Crystal & Space group & Method & Result \\
\hline
Ti$_{3}$VZn$_{4}$ & Pmmm & r2SCAN meta-GGA & maximum spin moment within an atomic sphere 1.75 μ_B \\
Al$_{12}$Fe$_{7}$ & P$\bar{1}$ & r2SCAN meta-GGA & maximum spin moment within an atomic sphere 2.40 μ_B \\
CCrV & P2$_{1}$2$_{1}$2 & r2SCAN meta-GGA & maximum spin moment within an atomic sphere 0.71 μ_B; relative energy of the lowest-lying non-altermagnetic spin structure (lowest altermagnet taken as zero) -1.9 meV per magnetic atom \\
Al$_{7}$HfMn$_{5}$ & Imm2 & r2SCAN meta-GGA & maximum spin moment within an atomic sphere 2.69 μ_B \\
Hf3Cr2Mn7 & R-3m & r2SCAN meta-GGA & maximum spin moment within an atomic sphere 3.10 μ_B \\
Ni5SnTe2 & I4/mmm & r2SCAN+rVV10 & maximum spin moment within an atomic sphere 0.19 μ_B \\
Cu$_{4}$MnPd$_{5}$ & P4/mmm & r2SCAN meta-GGA & maximum spin moment within an atomic sphere 4.13 μ_B \\
AgAuZr & P2$_{1}$/m & r2SCAN meta-GGA & maximum spin moment within an atomic sphere 0.29 μ_B \\